Computed values

1. CdI2-type hafnium diselenide, biaxial ε∥ = +1.5%, (0001) plane: CHGNet 0.3.0+D3(BJ) (machine-learned potential) energy relative to the unstrained cell 2.274 meV/atom, mean in-plane stress, positive in tension 0.982 GPa
2. MoReS2Te2, sheet, uniaxial ε = +1.2% along the shortest lattice translation: PBEsol transverse strain in the plane -0.215 %
3. trigonal ZrSSe (P3m1): LDA (VWN) hole mass (harmonic mean over directions) 0.341 m_e
4. orthorhombic Ni5AgIn6 (Pmmm), under +3% shear between [100] and [010]: CHGNet 0.3.0 (machine-learned potential) energy relative to the unstrained cell 1.062 meV/atom, shear stress 0.627 GPa